formula  symmetry  case  method  remark  γ_surf [J/m^2]  lab value
ScNbO4  I41/a  (001) surface, 10.6 Å film  DFT (PBE)  -  0.55  -
AlScO3 (11-20) surface  R-3  5.0 Å thick film  r2SCAN meta-GGA  -  1.61  -
CdSiAs2  R3m  (11-20) surface, 4.1 Å film  MACE-MPA-0 (machine-learned potential)  -  0.26  -
HfZrCN  Pmn21  (100) surface, 8.1 Å film  MACE-MPA-0 (machine-learned potential)  -  2.69  -
TiO2 (001) surface  Pnma  9.0 Å thick film  DFT (PBE)  doubtful: it includes the strain energy of another functional's geometry  0.65  TiO2 (rutile, P42/mnm): mean surface energy 2.2 J/m² (anhydrous surface)
MgZnO2  R-3m  (11-20) surface, 9.0 Å film  MACE-MPA-0 (machine-learned potential)  -  1.67  -
TiGe (0001) surface  P63/mmc  15.2 Å thick film  DFT-LDA  -  1.56  -
β-NaFeO2-type MgSiN2 (100) surface  -  5.3 Å thick film  SevenNet-l3i5 (machine-learned potential)  -  1.78  -
Pt2Ni3Cu  P2/m  (001) surface, 12.5 Å film  DFT (PBEsol)  doubtful: it includes the strain energy of another functional's geometry  2.11  -
AgCaP (10-10) surface  P-62m  12.0 Å thick film  PBE+D3(BJ)  doubtful: it includes the strain energy of another functional's geometry  1.41  -
IrTiSi (010) surface  Pnma  5.8 Å thick film  PET-MAD-S 1.6 (machine-learned potential)  -  2.66  -
ordered Hg0.5Zn0.5S (11-20) surface  P3m1  7.9 Å thick film  DFT (PBE)  doubtful: it includes the strain energy of another functional's geometry  0.16  -